Li5PS in #123 by r2SCAN+D3(BJ)-ATM -> m_h* (harmonic average over directions) 0.452 m_0
Sc2InAlN4 in #12 by optB88-vdW -> m_h* (harmonic average over directions) 0.650 m_0
Cs4BeP2 in #166 by GGA-PBEsol -> m_h* (harmonic average over directions) 1.069 m_0, G_Hill 7.32 GPa, modulus of elasticity (Hill average) 18.99 GPa, elastic stiffness constant C11 26.92 GPa, elastic stiffness constant C12 12.67 GPa
Cs3SO4Br in P-43m by MS2 (remark: doubtful) -> m_h* (harmonic average over directions) 8.125 m_0
LiRhSe2 in #164 by LDA+SOC -> m_h* (harmonic average over directions) 0.814 m_0
Ga4BAs5 in #82 by GGA-PBEsol -> m_h* (harmonic average over directions) 0.126 m_0, G_Hill 52.28 GPa, modulus of elasticity (Hill average) 128.6 GPa, elastic stiffness constant C11 138.3 GPa, elastic stiffness constant C12 43.84 GPa
Au2ZnSiS4 in #82 by r²SCAN -> m_h* (harmonic average over directions) 0.913 m_0
Au2HfCl2Br4 in C2/m by GGA-PBEsol -> m_h* (harmonic average over directions) 2.040 m_0
AgAuAl2O4 in #187 by r²SCAN -> m_h* (harmonic average over directions) 0.482 m_0
Ba2TaNbO7 in #8 by r²SCAN -> m_h* (harmonic average over directions) 2.678 m_0, highest zone-center phonon frequency of the computed cell 908.7 cm⁻¹
LiScIrSb in #216 by DFT-LDA -> m_h* (harmonic average over directions) 0.322 m_0
KNaZn2P2 in #164 by WC -> m_h* (harmonic average over directions) 0.196 m_0
ScTaO4 in C2/m by r²SCAN (remark: doubtful) -> m_h* (harmonic average over directions) 6.934 m_0
Hf2ZrSnSe8 in #156 by rVV10 (remark: doubtful: the gap is so narrow that the bands may be inverted) -> m_h* (harmonic average over directions) 0.474 m_0
LiCaYF6 in #143 by GGA-PBEsol (remark: doubtful) -> m_h* (harmonic average over directions) 1.789 m_0
AgPbAlTe3 in #8 by PBEsol+SOC -> m_h* (harmonic average over directions) 0.791 m_0
CsB2NbO6 in #166 by GGA-PBEsol (remark: doubtful) -> m_h* (harmonic average over directions) 1.869 m_0
HfPd2O6 in #162 by r²SCAN -> m_h* (harmonic average over directions) 1.389 m_0
Ba5SrS2Se4 in #12 by GGA-PBEsol -> m_h* (harmonic average over directions) 0.482 m_0, G_Hill 24.53 GPa, modulus of elasticity (Hill average) 61.79 GPa, highest zone-center phonon frequency of the computed cell 196.0 cm⁻¹, formation energy referenced to the Immm phases of Ba3SSe2 and Sr3SSe2 8.261 meV per atom, Poisson's ratio ν_H in the Hill approximation 0.259
NaLi2As in R3m by GGA-PBEsol (remark: doubtful) -> m_h* (harmonic average over directions) 0.228 m_0
SrCa2Sb2 in #164 by mBEEF -> m_h* (harmonic average over directions) 0.537 m_0
SrMgSF2 in #99 by r²SCAN (remark: doubtful) -> m_h* (harmonic average over directions) 0.891 m_0
BaTiN2 in #129 by HSE (remark: doubtful) -> m_h* (harmonic average over directions) 0.796 m_0
HfSiGe2O8 in Cmm2 by GGA-PBEsol -> m_h* (harmonic average over directions) 1.605 m_0, G_Hill 130.5 GPa, modulus of elasticity (Hill average) 330.8 GPa, Poisson's ratio ν_H in the Hill approximation 0.268, longitudinal wave velocity of the polycrystalline aggregate 7.788 km/s